Computed values

The reaction [C6H17N2Si]* + Ru(PhEt)(Et-chd) → [C6H17N2Si]Ru(PhEt)* + Et-chd (Ru(PhEt)(Et-chd) = (1-ethyl-1,4-cyclohexadiene)(ethylbenzene)ruthenium) at a full inhibitor layer of bis(dimethylamino)dimethylsilane (bound by SiMe2(NMe2)2 → SiC6H17N2* + ½ H2; 1.9 per nm²) on bare Ru(0001) (1.57 nm² cell, gas at 10 Pa) was studied in transition-state theory on r2SCAN+rVV10 (remark: not checked against measurements; the separated products may be too high; with estimated vibrations), where its log10 of the prefactor of desorption of the gaseous product in s⁻¹ at 250 °C equals 17.5 and its log10 of the rate coefficient for desorption of the gaseous product in s⁻¹ at 250 °C equals 9.1.

Within transition-state theory on r2SCAN+rVV10, the reaction [C4H10O3P]H* + HfI4 → [C4H10O3P]HfI3* + HI at a full inhibitor layer of butylphosphonic acid (bound by BuPO3H2 + OH* → PC4H10O3* + H2O; 3.3 per nm²) on amorphous HfO$_2$ with 6.7×10¹⁴ OH/cm² (1.19 nm² cell, gas at 10 Pa) (remark: not checked against measurements; one patch of a glass that a learned potential made; with estimated vibrations) is found to have a log10 of the prefactor of desorption of the gaseous product in s⁻¹ at 250 °C of 14.8 and a log10 of the rate coefficient for desorption of the gaseous product in s⁻¹ at 250 °C of 10.2.